DFT results

According to r²SCAN, Li4HfTi3Rh4Pb4 [P-43m] has an average volume per atom of 16.3 Å3/atom.
According to HSE06, a neutral gallium antisite on the titanium site (next to 10 Ga and 2 Ti) in Ti3Ga5 [Pmmm] (32-atom supercell) has a near-Fermi-level density of states (DOS, window half-width ≈ 0.4 eV) of 0.346 states/eV per atom.
At the r²SCAN level, a gallium substitutional on indium (12-fold site) in CaZnIn5 [P4/mmm] (site fraction 1/20) shows a ΔE_sub of 0.29 eV.
According to MACE-MPA-0 (machine-learned potential), IrNi2Sb6 [P-31m] has a lowest zone-center optical phonon frequency (negative if imaginary) of 70.13 1/cm.